With DD-PBE0 on HSE06 geometries, we obtain for a Mo substitutional on Si (Mo_{Si}) in 3C-silicon carbide (3C polytype, charge +1, spin 1/2, about D2d symmetry, nucleus: Si with 4 C at 1.88 to 1.89 Å, 6.18 Å from the atom with the most spin, mean of 8 alike) (remark: the isotropic part lacks core polarization) a Si-29 contact hyperfine constant of -1.77 MHz and a ²⁹Si dipolar hyperfine coupling T (A∥ = a_iso + 2T) of -0.14 MHz.